DFT (r2SCAN) gives Rh(La) in hexagonal La2O3 (remark: the spin is unsure) a unpaired electrons (charge -2) of 0.0, a unpaired electrons (charge -4) of 0.0, a local moment on the Rh atom (charge +5, in its PAW sphere) of 1.41 μB, a local moment on the Rh atom (charge +3, in its PAW sphere) of 1.56 μB, a local moment on the Rh atom (charge +2, in its PAW sphere) of 1.30 μB and a local moment on the Rh atom (charge +1, in its PAW sphere) of 1.85 μB.
DFT (r2SCAN) predicts that Ru(i) in YAG (Y3Al5O12) (No. 230) (remark: the spin is unsure; a lower state may be missing) has a unpaired electrons (charge +5) of 3, a unpaired electrons (charge +4) of 2, a unpaired electrons (charge +3) of 1, a unpaired electrons (charge +2) of 0.0, a unpaired electrons (charge +1) of 1 and a unpaired electrons (charge 0) of 0.0.
DFT (r2SCAN) predicts that C(B) in zinc-blende BN has a unpaired electrons (charge +1) of 0.0, a unpaired electrons (charge 0) of 1, a unpaired electrons (charge -1) of 0.0 and a local moment on the C atom (charge 0, in its PAW sphere) of 0.44 μB.
DFT (r2SCAN) gives Sb(Ga) in corundum-type Ga2O3 a unpaired electrons (charge +2) of 0.0, a unpaired electrons (charge +1) of 1 and a unpaired electrons (charge 0) of 0.0.
DFT (r2SCAN) predicts that Ar(i) in polar orthorhombic HfO2 (No. 29) (remark: the spin is unsure; a lower state may be missing; the guest may have taken a host atom's site) has a unpaired electrons (charge +3) of 1, a unpaired electrons (charge +2) of 0.0 and a local moment on the Ar atom (charge +3, in its PAW sphere) of 0.00 μB.
DFT (r2SCAN) predicts that Li(C) in 4H-SiC (Wyckoff 2a site, 4-fold coordinated by Si, mean neighbour distance 1.89 Å) (remark: the spin is unsure) has a unpaired electrons (charge +3) of 0.0, a unpaired electrons (charge +2) of 1, a unpaired electrons (charge 0) of 1, a unpaired electrons (charge -1) of 0.0, a local moment on the Li atom (charge +2, in its PAW sphere) of 0.02 μB and a local moment on the Li atom (charge 0, in its PAW sphere) of 0.01 μB.
DFT (r2SCAN) gives Rh(Mg) in rock-salt MgO (remark: the spin is unsure) a unpaired electrons (charge +3) of 2, a unpaired electrons (charge +2) of 1, a unpaired electrons (charge +1) of 0.0, a unpaired electrons (charge 0) of 1, a unpaired electrons (charge -1) of 2 and a local moment on the Rh atom (charge +3, in its PAW sphere) of 1.10 μB.
DFT (r2SCAN) predicts that Na(i) in CaF2 (No. 225) (remark: a lower state may be missing) has a unpaired electrons (charge +1) of 0.0 and a unpaired electrons (charge 0) of 1.
r2SCAN+rVV10 gives In on Ge's site in α-GeTe (R3m) a unpaired electrons (charge 0) of 1, a unpaired electrons (charge -1) of 0.0 and a local moment on the In atom (charge 0, in its PAW sphere) of 0.15 μB.
DFT (r2SCAN) predicts that C on Zr's site in HfZrO4 (Cmmm) has a unpaired electrons (charge +4) of 0.0, a unpaired electrons (charge +1) of 1, a unpaired electrons (charge 0) of 0.0 and a unpaired electrons (charge -2) of 0.0.
DFT (r2SCAN) predicts that C(i) in cubic perovskite SrTiO3 (remark: the perfect host is probably unstable at 0 K; the spin is unsure; a lower state may be missing) has a unpaired electrons (charge +4) of 0.0, a unpaired electrons (charge 0) of 0.0, a unpaired electrons (charge -1) of 1 and a unpaired electrons (charge -2) of 0.0.
DFT (r2SCAN) gives interstitial W in ScAl7N8 (Cm) (an ordered alloy) (remark: the spin is unsure; a lower state may be missing) a unpaired electrons (charge +6) of 0.0, a unpaired electrons (charge +5) of 1, a unpaired electrons (charge +4) of 2, a unpaired electrons (charge +3) of 3, a unpaired electrons (charge +1) of 1 and a unpaired electrons (charge 0) of 0.0.